Computed values

Compound  Symmetry  Theory  K0 [GPa]
TaNbFe4In2  R-3m  MACE-MPA-0 (machine-learned potential)  167
SrAl2NbO6  P4/mmm  MACE-MPA-0 (machine-learned potential)  186